{"formula": "cubic Na₄BrCl₃", "sg": "Pm-3m", "xc": "PET-OMAD-S (machine-learned potential)", "alloy formation enthalpy from the Fm-3m parent compounds NaCl and NaBr [meV per atom]": 8.963}
{"formula": "cubic Na₄Br₃Cl", "sg": "Pm-3m", "xc": "r²SCAN", "remark": "doubtful: the differences between the cells may be largely numerical noise or rounding", "alloy formation enthalpy from the Fm-3m parent compounds NaCl and NaBr [meV per atom]": 10.28}
{"formula": "tetragonal Na₂BrCl", "sg": "P4/mmm", "xc": "PBE+D3(BJ)", "remark": "doubtful: it includes the strain energy of another functional's geometry", "alloy formation enthalpy from the Fm-3m parent compounds NaCl and NaBr [meV per atom]": 12.32}